Computed values

Compound	Case	Theory	Remark	Result
amorphous GeSe2	reaction Ge-Se + NH3 → Ge-NH2 + H-Se of one molecule with one Ge-Se bond, at one 2.4 Å bond picked for a low product, with the attacked Ge bonded to 4 Se, and the leaving Se to 1 Se and 1 Ge at an angle of 108° to the bond, with the molecule beside it, before it reacts	r²SCAN+rVV10	a learned potential made the glass	Bader charge of the attacked Ge 1.09 e; Bader charge of the leaving Se -0.18 e; Bader charge of the molecule's N -1.27 e; Bader charge of the transferred H 0.45 e
amorphous GeS2	reaction Ge-S + HBr → Ge-Br + H-S of one molecule with one Ge-S bond, at one 2.22 Å bond picked as typical, with the attacked Ge bonded to 4 S, and the leaving S to 2 Ge at an angle of 106° to the bond, in the product	r²SCAN+rVV10	a learned potential made the glass	Bader charge of the attacked Ge 1.41 e; Bader charge of the leaving S -0.32 e; Bader charge of the molecule's Br -0.41 e; Bader charge of the transferred H 0.01 e